Computed values

According to GGA-PBEsol, tetragonal TaSiP [P4/nmm, #129] has a lowest zone-centre optic mode frequency (negative when imaginary) of 96.38 1/cm, a phonon-limited basal-plane resistivity at room temperature of 37.87 μΩ·cm, a ρph(300 K) along c of 40.97 μΩ·cm, a λ of 0.253 and a mean free path of electrons at room temperature of 8.627 nm.